Crystal & Space group & Theory & Splitting of the top two valence bands [eV] \\
\hline
O3SrTi & #11 & r2SCAN meta-GGA & 0.04 \\
Li3PaSe4 & #13 & r2SCAN meta-GGA & 0.00 \\
BiInSe3 & R3m & r²SCAN+rVV10 & 0.64 \\
BiO9RhSe3 & #19 & r2SCAN meta-GGA & 0.00 \\
Br6LuNa3 & #163 & r²SCAN+rVV10 & 0.00 \\
Ag2CdO4 & #88 & r2SCAN meta-GGA & 0.00 \\
BiF6La & #38 & r2SCAN meta-GGA & 0.86 \\
K2NpS6Tl3 & #12 & r²SCAN+rVV10 & 0.09 \\
AgBa3O6Sb & #167 & r2SCAN meta-GGA & 0.00 \\
CLu2O5 & #63 & r2SCAN meta-GGA & 0.07 \\
AlAuSe2 & #84 & r²SCAN+rVV10 & 0.33 \\
Ho2Na3ScSe6 & #12 & r²SCAN+rVV10 & 0.00 \\
BaO6PdTe & #149 & r2SCAN meta-GGA & 0.21 \\
Ca3Ga2Ge3O12 garnet & - & r2SCAN meta-GGA & 0.00 \\
NaO12P4Y & #14 & r2SCAN meta-GGA & 0.00 \\
Ba2Te3 & #2 & r²SCAN+rVV10 & 0.25 \\
B2O8Sr4 & #2 & r2SCAN meta-GGA & 0.36 \\
C13H10Cl2N2O & #15 & r²SCAN+rVV10 & 0.00 \\
AgCaSeTe2Y & #63 & r²SCAN+rVV10 & 0.03 \\
Sr2(OH)2ICl & P3m1 & r2SCAN meta-GGA & 0.00 \\
ordered Hf0.5Zr0.5O2 & #65 & r2SCAN meta-GGA & 0.45 \\
vacancy-ordered double perovskite Cl6Cs2Te & - & r²SCAN+rVV10 & 0.98 \\
ordered AuAlSe0.5S1.5 & #5 & r2SCAN meta-GGA & 0.68 \\
GeLi2S4Zn & #7 & r2SCAN meta-GGA & 0.01 \\
Al2Se4Sr & #66 & r²SCAN+rVV10 & 0.00 \\
Dy3Li4ScSe8 & #166 & r2SCAN meta-GGA & 0.00 \\
K2Mg3S4 & P2/c & r²SCAN+rVV10 & 0.00 \\
FO3VZn & #11 & r2SCAN meta-GGA & 0.00 \\
Br8CdSr3 & #21 & r²SCAN+rVV10 & 0.00 \\
O4Pa2Se & #166 & r2SCAN meta-GGA & 0.00 \\
ordered Rb1.5Li1.5As & #166 & r²SCAN+rVV10 & 0.00 \\
Pr2(C2O4)3·6H2O & P21/c & r²SCAN+rVV10 & 0.00 \\